Q: What does rev-vdW-DF2 give for the reaction Ir(MeCp)(cod)* → Ir(cyclo[C(CH2)CHCHCHCH])(cod)* + H* on Ir(211) (cod: 1,5-cyclooctadiene)?
A: The C-H bond length in the transition state (breaking bond) is 1.44 Å, the transition-state imaginary-mode wavenumber with immobile slab atoms, sign dropped is 760 cm⁻¹, the Q_ads^TS (Bader, net) is -0.19 e and the ΔZPE‡ (forward) is -0.14 eV.

Q: What does rev-vdW-DF2 give for the reaction Ru(CH2CHCH2)2(cod)* → Ru(CH2CHCH2)(CH2CHCH)(cod)* + H* on Ru(0001) (cod: 1,5-cyclooctadiene) (remark: it probably has a faster way to split)?
A: The C-H bond length in the transition state (breaking bond) is 1.54 Å, the transition-state imaginary-mode wavenumber with immobile slab atoms, sign dropped is 817 cm⁻¹, the Q_ads^TS (Bader, net) is -0.19 e and the ΔZPE‡ (forward) is -0.13 eV.

Q: What does rev-vdW-DF2 give for the reaction CH3CH(C)NCHC* + O* → CH3C(C)NCHC* + OH* on Ni(111)?
A: The C-H bond length in the transition state (breaking bond) is 1.36 Å, the transition-state H–O distance for the bond being formed is 1.31 Å, the transition-state imaginary-mode wavenumber with immobile slab atoms, sign dropped is 1438 cm⁻¹, the Q_ads^TS (Bader, net) is -1.42 e and the ΔZPE‡ (forward) is -0.17 eV.

Q: What does rev-vdW-DF2 give for the step from cyclo[CCH2CH2CHCHCH2CH2CH]* and O* (initial state) to cyclo[CCH2CH2CHCHCHCH2CH]* and OH* (final state) on the Rh(211) facet (remark: a lower path, on which other bonds change too, may exist)?
A: The C-H bond length in the transition state (breaking bond) is 1.37 Å, the transition-state H–O distance for the bond being formed is 1.24 Å, the transition-state imaginary-mode wavenumber with immobile slab atoms, sign dropped is 1444 cm⁻¹, the Q_ads^TS (Bader, net) is -0.80 e and the ΔZPE‡ (forward) is -0.14 eV.

Task: estimate the rev-vdW-DF2 result for the reaction N(CH3)2* → CH3NCH2* + H* on Cu(111).
Answer: C-H bond length in the transition state (breaking bond) 1.56 Å, transition-state imaginary-mode wavenumber with immobile slab atoms, sign dropped 988 cm⁻¹, Q_ads^TS (Bader, net) -0.35 e and ΔZPE‡ (forward) -0.18 eV

Task: estimate the rev-vdW-DF2 result for CH2CHC(C)O* + O* → CHCHC(C)O* + OH* on Mo(321).
Answer: C-H bond length in the transition state (breaking bond) 1.39 Å, transition-state H–O distance for the bond being formed 1.25 Å, transition-state imaginary-mode wavenumber with immobile slab atoms, sign dropped 1391 cm⁻¹, Q_ads^TS (Bader, net) -3.12 e and ΔZPE‡ (forward) -0.18 eV

Q: What does rev-vdW-DF2 give for *CH3N(CH)CH2CH2N(CH3)CH3 → *CH3N(CH)CH2CH2N(CH2)CH3 + *H on the Al/Co-terminated CoAl(110) facet?
A: The C-H bond length in the transition state (breaking bond) is 1.50 Å, the transition-state imaginary-mode wavenumber with immobile slab atoms, sign dropped is 857 cm⁻¹, the Q_ads^TS (Bader, net) is -0.78 e and the ΔZPE‡ (forward) is -0.14 eV.

Q: What does rev-vdW-DF2 give for the reaction CH3CH* → CH3C* + H* on Co/Si-terminated CoSi(100)?
A: The C-H bond length in the transition state (breaking bond) is 1.63 Å, the transition-state imaginary-mode wavenumber with immobile slab atoms, sign dropped is 600 cm⁻¹, the Q_ads^TS (Bader, net) is -0.95 e and the ΔZPE‡ (forward) is -0.11 eV.

Q: What does rev-vdW-DF2 give for CH3C(CH2)NC(CH3)NC(CH3)CH3(ads) → CH3C(CH2)NC(CH3)NC(CH2)CH3(ads) + H(ads) on Ni-terminated δ-Ni2Si(100) (axes b < a < c)?
A: The C-H bond length in the transition state (breaking bond) is 1.61 Å, the transition-state imaginary-mode wavenumber with immobile slab atoms, sign dropped is 805 cm⁻¹, the Q_ads^TS (Bader, net) is -0.83 e and the ΔZPE‡ (forward) is -0.12 eV.

Task: estimate the rev-vdW-DF2 result for the dissociation of adsorbed CH3CH(CH3)CH3 into adsorbed CH3C(CH3)CH3 and H on Mo/N-terminated β-Mo2N(001).
Answer: C-H bond length in the transition state (breaking bond) 1.55 Å, transition-state imaginary-mode wavenumber with immobile slab atoms, sign dropped 950 cm⁻¹, Q_ads^TS (Bader, net) -0.38 e and ΔZPE‡ (forward) -0.14 eV

Task: estimate the rev-vdW-DF2 result for the reaction Ti(N(CH3)2)* → Ti(CH3NCH2)* + H* on Si-terminated C54-TiSi2(111) (remark: the barrier may be too low, as DFT didn't follow the whole path).
Answer: C-H bond length in the transition state (breaking bond) 1.87 Å, transition-state imaginary-mode wavenumber with immobile slab atoms, sign dropped 486 cm⁻¹, Q_ads^TS (Bader, net) 0.61 e and ΔZPE‡ (forward) -0.18 eV

Q: What does rev-vdW-DF2 give for the reaction Co(Me-amd)* → Co(CH3NC(CH3)NCH2)* + H* on Co/Si-terminated CoSi2(110) (Me-amd: N,N'-dimethylacetamidinate)?
A: The C-H bond length in the transition state (breaking bond) is 1.61 Å, the transition-state imaginary-mode wavenumber with immobile slab atoms, sign dropped is 918 cm⁻¹, the Q_ads^TS (Bader, net) is -0.83 e and the ΔZPE‡ (forward) is -0.16 eV.

Q: What does rev-vdW-DF2 give for the reaction Ru(acac)2(CO)2* → Ru(CH3C(O)CC(CH3)O)(acac)(CO)2* + H* on Al-terminated RuAl(100) precovered with 1.9 acac per nm² (1.61 nm² cell, acac: acetylacetonate) (remark: the barrier may be too high, as the path starts above the reactants' lowest state)?
A: The C-H bond length in the transition state (breaking bond) is 1.54 Å, the transition-state imaginary-mode wavenumber with immobile slab atoms, sign dropped is 1183 cm⁻¹, the Q_ads^TS (Bader, net) is -3.81 e and the ΔZPE‡ (forward) is -0.18 eV.

Q: What does rev-vdW-DF2 give for the dissociation of adsorbed CH3NH2 to adsorbed CH2NH2 and H on Sc/Si-terminated ScSi(010) (unit cell with c < a < b)?
A: The C-H bond length in the transition state (breaking bond) is 1.69 Å, the transition-state imaginary-mode wavenumber with immobile slab atoms, sign dropped is 985 cm⁻¹, the Q_ads^TS (Bader, net) is -0.71 e and the ΔZPE‡ (forward) is -0.21 eV.

Task: estimate the rev-vdW-DF2 result for *CH3C(CH)CH2 → *CH3C(CH)CH + *H on the Al/Ir-terminated IrAl(110) facet.
Answer: C-H bond length in the transition state (breaking bond) 1.53 Å, transition-state imaginary-mode wavenumber with immobile slab atoms, sign dropped 852 cm⁻¹, Q_ads^TS (Bader, net) -0.66 e and ΔZPE‡ (forward) -0.14 eV

Task: estimate the rev-vdW-DF2 result for CH3CCH* + O* → CH2CCH* + OH* on W(110).
Answer: C-H bond length in the transition state (breaking bond) 1.50 Å, transition-state H–O distance for the bond being formed 1.18 Å, transition-state imaginary-mode wavenumber with immobile slab atoms, sign dropped 1229 cm⁻¹, Q_ads^TS (Bader, net) -2.11 e and ΔZPE‡ (forward) -0.15 eV